First-principles data

An isolated 2.93 nm thick (100) slab of HfN (space group Fm-3m) (13-atomic-layer-thick film) was studied in PBEsol on rescaled r2SCAN geometries, where its N(E_F) equals 0.291 states/(eV atom). Within rev-vdW-DF2, the reaction CHCHCH* → C2H2* + CH* on Ir(100) (remark: this method missed its lab check) is found to have a transition-state energy relative to the adsorbed reactant of 0.96 eV.